Si(100)-(2×1):H with H–Si–Si–H dimers, C atom (in C4H12NSi; bonded to 2 H, N and C; one of 2 alike) of the adsorbed product of the step Si-H* + SiH2(NEt2)2 → Si-SiH2(NEt2)* + HNEt2, coverage 0.85 per nm² by r²SCAN on r²SCAN+rVV10 geometries (remark: the product may have lower forms) => initial-state Bader charge of C (no core hole) 0.45 e, final-state partial charge on C from Bader analysis, including the charge of the core hole -0.73 e, gain in QTAIM electron population of the adsorbate due to the core hole (exaggerates the charge transfer) 0.34
clean Rh(111) surface, C atom (bonded to 3 H and Al, and to Rh of the surface; one of 2 alike) of intact adsorbed AlHMe2, coverage 1.01 per nm² by r²SCAN on r²SCAN+rVV10 geometries (remark: at best metastable, as a reacted form is lower) => initial-state Bader charge of C (no core hole) -0.40 e, final-state partial charge on C from Bader analysis, including the charge of the core hole -1.23 e, gain in QTAIM electron population of the adsorbate due to the core hole (exaggerates the charge transfer) 0.67
OH-terminated amorphous SiO2 (4.1 OH nm⁻²), C atom (in a molecule with no bond to the surface; bonded to 3 H and C) of intact adsorbed EtOH, coverage 0.69 per nm² by r²SCAN on r²SCAN+rVV10 geometries (remark: one small patch, and a learned potential made the glass; the surface is metastable, as it has a lower form) => initial-state Bader charge of C (no core hole) -0.02 e, final-state partial charge on C from Bader analysis, including the charge of the core hole -1.12 e, gain in QTAIM electron population of the adsorbate due to the core hole (exaggerates the charge transfer) 0.06
clean Ru(0001) surface, C atom (in C14H16Ru; bonded to H, 2 C and Ru; one of 5 alike) of reacted Ru(EtCp)2 (split into C14H16Ru (on Ru) and 2 × H (on Ru)), coverage 0.99 per nm² by r²SCAN on r²SCAN+rVV10 geometries (remark: other products may be lower) => initial-state Bader charge of C (no core hole) -0.22 e, final-state partial charge on C from Bader analysis, including the charge of the core hole -1.23 e, gain in QTAIM electron population of the adsorbate due to the core hole (exaggerates the charge transfer) 0.66, spread of the C 1s initial-state shifts across like atoms (highest minus lowest) 0.30 eV
(2×2)-O_fcc/Ir(111) at θ_O = 0.25, C atom (bonded to 3 H and N; C-N 1.45 Å; one of 4 alike) of intact adsorbed ZrCp(NMe2)3, coverage 0.98 per nm² by r²SCAN on r²SCAN+rVV10 geometries (remark: the hole is probably overscreened in this small cell; a charge-transfer final state, so the main line may lie higher) => final-state partial charge on C from Bader analysis, including the charge of the core hole -0.74 e, gain in QTAIM electron population of the adsorbate due to the core hole (exaggerates the charge transfer) 0.67
OH-terminated amorphous Al2O3 (7.2 OH nm⁻²), C atom (in C2H6Al; bonded to 3 H and Al; one of 2 alike) of reacted AlMe3 (split into C2H6Al (on O) and CH3 (on Al)), coverage 0.90 per nm² by r²SCAN on r²SCAN+rVV10 geometries (remark: one small patch, and a learned potential made the glass; the surface is metastable, as it has a lower form; other products may be lower) => initial-state Bader charge of C (no core hole) -0.64 e, final-state partial charge on C from Bader analysis, including the charge of the core hole -1.33 e, gain in QTAIM electron population of the adsorbate due to the core hole (exaggerates the charge transfer) 0.11, spread of the C 1s initial-state shifts across like atoms (highest minus lowest) 0.16 eV
bare RuAl(110), C atom (in C5CrO5; bonded to O and Cr, and to 2 Ru of the surface) of reacted Cr(CO)6 (split into C5CrO5 (on Al and Ru) and CO (on Al and Ru)), coverage 1.00 per nm² by r²SCAN on r²SCAN+rVV10 geometries (remark: other products may be lower) => initial-state Bader charge of C (no core hole) 0.29 e, final-state partial charge on C from Bader analysis, including the charge of the core hole -0.34 e, gain in QTAIM electron population of the adsorbate due to the core hole (exaggerates the charge transfer) 1.01
bare Mo(110), C atom (bonded to 3 H and N; one of 8 alike) of intact adsorbed Ti(NMe2)4, coverage 0.89 per nm² by r²SCAN on r²SCAN+rVV10 geometries => initial-state Bader charge of C (no core hole) 0.32 e, spread of the C 1s initial-state shifts across like atoms (highest minus lowest) 0.50 eV
clean monoclinic ZrO2(-111) surface, C atom (in C2H6N; bonded to 3 H and N; one of 2 alike) of the adsorbed product of the step Hf(NMe2)4 → Hf(NMe2)3* + NMe2*, coverage 0.75 per nm² by r²SCAN on r²SCAN+rVV10 geometries (remark: the product may have lower forms) => initial-state Bader charge of C (no core hole) 0.41 e, final-state partial charge on C from Bader analysis, including the charge of the core hole -0.75 e, gain in QTAIM electron population of the adsorbate due to the core hole (exaggerates the charge transfer) 0.21, spread of the C 1s initial-state shifts across like atoms (highest minus lowest) 0.31 eV
gaseous pyrrolidine, C atom (bonded to 2 H, N and C; one of 2 alike), isolated molecule by r²SCAN on r²SCAN+rVV10 geometries => initial-state Bader charge of C (no core hole) 0.37 e, final-state partial charge on C from Bader analysis, including the charge of the core hole -0.75 e
bare amorphous InGaZnO4, C atom (bonded to 3 H and C) of intact adsorbed EtOH, coverage 0.86 per nm² by r²SCAN on r²SCAN+rVV10 geometries (remark: one small patch, and a learned potential made the glass) => initial-state Bader charge of C (no core hole) 0.00 e, final-state partial charge on C from Bader analysis, including the charge of the core hole -1.12 e, gain in QTAIM electron population of the adsorbate due to the core hole (exaggerates the charge transfer) 0.10
clean (010) face of orthorhombic NiSi (Pnma, shortest axis b), C atom (in C8H13Pt; bonded to 3 C and Pt) of reacted Pt(MeCp)Me3 (split into C8H13Pt (on Si) and CH3 (on Si)), coverage 0.89 per nm² by r²SCAN on r²SCAN+rVV10 geometries (remark: the thin slab distorts; the surface is metastable, as it has a lower form; other products may be lower) => initial-state Bader charge of C (no core hole) -0.20 e
bare, unpassivated (001) surface of the C54 polymorph of TiSi2, C atom (bonded to 2 C and N; one of 2 alike) of intact adsorbed benzotriazole, coverage 0.64 per nm² by r²SCAN on r²SCAN+rVV10 geometries (remark: the thin slab distorts; the surface is metastable, as it has a lower form) => initial-state Bader charge of C (no core hole) 0.43 e, final-state partial charge on C from Bader analysis, including the charge of the core hole -0.86 e, gain in QTAIM electron population of the adsorbate due to the core hole (exaggerates the charge transfer) 0.70, spread of the C 1s initial-state shifts across like atoms (highest minus lowest) 0.09 eV
clean Cu(111) surface, C atom (in C6H15InN; bonded to 2 H and 2 C) of reacted (3-dimethylaminopropyl)dimethylindium (split into C6H15InN (on Cu) and CH3 (on Cu)), coverage 1.14 per nm² by r²SCAN on r²SCAN+rVV10 geometries (remark: other products may be lower) => initial-state Bader charge of C (no core hole) 0.07 e, final-state partial charge on C from Bader analysis, including the charge of the core hole -1.07 e, gain in QTAIM electron population of the adsorbate due to the core hole (exaggerates the charge transfer) 0.59
bare monoclinic HfO2(001), C atom (in C5H7O2; bonded to 3 H and C; one of 2 alike) of reacted acetylacetone (enol) (split into C5H7O2 (on Hf) and H (on O)), coverage 0.95 per nm² by r²SCAN on r²SCAN+rVV10 geometries (remark: the surface is metastable, as it has a lower form; other products may be lower) => initial-state Bader charge of C (no core hole) -0.08 e, final-state partial charge on C from Bader analysis, including the charge of the core hole -1.18 e, gain in QTAIM electron population of the adsorbate due to the core hole (exaggerates the charge transfer) 0.13, spread of the C 1s initial-state shifts across like atoms (highest minus lowest) 0.19 eV
4H-silicon carbide, molybdenum on the silicon site, 4H polytype, charge +2, on the Si site with 4 C at 1.89 to 1.90 Å, atom: C with 3 Si at 1.93 to 1.94 Å and 1 Mo at 1.94 Å, 1.9 Å from the defect by r²SCAN => ground-state partial charge on carbon from Bader analysis -2.17 e, change in C Bader charge relative to the perfect crystal 0.56 e
clean Co(0001) surface, C atom (in C7H10Pt; bonded to 3 C and Pt) of reacted Pt(MeCp)Me3 (split into C7H10Pt (on Co) and 2 × CH3 (on Co)), coverage 1.19 per nm² by r²SCAN on r²SCAN+rVV10 geometries (remark: other products may be lower) => initial-state Bader charge of C (no core hole) -0.07 e, final-state partial charge on C from Bader analysis, including the charge of the core hole -1.18 e, gain in QTAIM electron population of the adsorbate due to the core hole (exaggerates the charge transfer) 0.92
pristine NiAl(110), C atom (bonded to 3 H and O) of intact adsorbed SiMe3(OMe), coverage 1.08 per nm² by r²SCAN on r²SCAN+rVV10 geometries (remark: the hole is probably overscreened in this small cell) => final-state partial charge on C from Bader analysis, including the charge of the core hole -0.64 e, gain in QTAIM electron population of the adsorbate due to the core hole (exaggerates the charge transfer) 0.39
pristine TiN(100), C atom (in C3H9Si; bonded to 3 H and Si, and to Ti of the surface) of reacted SiMe3Cl (split into C3H9Si (on N and Ti) and Cl (on Ti)), coverage 0.86 per nm² by r²SCAN on r²SCAN+rVV10 geometries (remark: other products may be lower) => initial-state Bader charge of C (no core hole) -0.87 e, final-state partial charge on C from Bader analysis, including the charge of the core hole -1.47 e, gain in QTAIM electron population of the adsorbate due to the core hole (exaggerates the charge transfer) 0.39
bare AlN(10-10), C atom (in C3H9Si; bonded to 3 H and Si; one of 2 alike) of reacted SiMe3Cl (split into C3H9Si (on Al and N) and Cl (on Al)), coverage 1.08 per nm² by r²SCAN on r²SCAN+rVV10 geometries (remark: other products may be lower) => initial-state Bader charge of C (no core hole) -0.76 e, final-state partial charge on C from Bader analysis, including the charge of the core hole -1.43 e, gain in QTAIM electron population of the adsorbate due to the core hole (exaggerates the charge transfer) 0.14